CuSO4 (P-42c, No. 112) | r2SCAN | calculated band-gap energy: 0.00 eV
Ba2Sr2SnS5 (Cm, No. 8) | LDA | strong-absorption edge at α = 10 × 10⁴ cm⁻¹: 1.664 eV | n at 589 nm: 2.387 | n at 193 nm: 1.896 | imaginary refractive index (193 nm): 1.591
ScAu5(10-10) (P-62m, No. 189), film thickness 4.3 Å | PET-OMAD-S (machine-learned potential) | γ_surf: 1.27 J/m2
VPd3 (Pm-3m), Cd substituting for Pd, 1 in 24 | r2SCAN (remark: not the ground state; doubtful) | electronic DOS in a window of about ±0.4 eV centered on the Fermi energy: 0.774 states/eV per atom | spin polarisation near the Fermi level: 59.76 % | net spin magnetization integrated over the cell: 13.93 μ_B